Formula & Space group & Method & Shear modulus [GPa] & Elastic modulus [GPa] & experiment \\
\hline
ordered Li$_{4}$Nb$_{4}$W$_{0.5}$Mo$_{4.5}$B$_{27}$ & P31m & r²SCAN & 243 & 557 & - \\
Nb$_{4}$BN$_{2}$ & Cmcm & r²SCAN & 126.8 & 330 & - \\
NiAs-type manganese(II) oxide & P6$_{3}$/mmc & r²SCAN+U & 51 & 138 & MnO (Fm-3m): Young's modulus = 176 GPa (polycrystal, 298 K); MnO (manganosite, Fm-3m): shear modulus = 68.7 GPa (298 K) \\
ScWRu2 & Fm-3m & GGA-PBEsol & 74 & 201 & - \\
SnSbTe & P-3m1 & r²SCAN+rVV10 & 31 & 76 & - \\
Na2BaMgI6 & P21 & r²SCAN & 9 & 22 & - \\
TaRhCu & Cmcm & r²SCAN & 82 & 218 & - \\
ZrTi$_{3}$CrMn$_{3}$Fe$_{4}$ & R3m & r²SCAN & 81 & 196 & - \\
HfAuGa & Pnma & r²SCAN & 73 & 189 & - \\
Ni$_{3}$CuGe$_{3}$Si & Pm & GGA-PBEsol & 53 & 142 & - \\
Fe2CoBe7Al2 & R-3m & r²SCAN & 126 & 293 & - \\
Ti$_{3}$Mn$_{4}$Al & P4/mmm & r²SCAN & 41 & 97 & - \\